Simulation summary

formula & symmetry & theory & result \\
\hline
orthorhombic Sc$_{3}$Ga & #71 & HSE & density of states N(E) averaged over approximately E$_{F}$ ± 0.2 eV 0.614 states/eV per atom; ⟨v$_{F}$⟩ 3.934 10⁵ m/s \\
orthorhombic Zr$_{2}$NiAu & #26 & optB88-vdW & density of states N(E) averaged over approximately E$_{F}$ ± 0.2 eV 0.981 states/eV per atom \\